DFT results

AsSc4Te3 [Cmmm]; r2SCAN meta-GGA; formation energy: -1.40 eV per atom